Computed values

crystal & symmetry & method & heat of formation [eV per atom] \\
\hline
Nd3BeAlS7 & #186 & DFT (r2SCAN) & -1.98 \\
Zn3TiGe2O9 & #147 & r2SCAN+rVV10 & -2.10 \\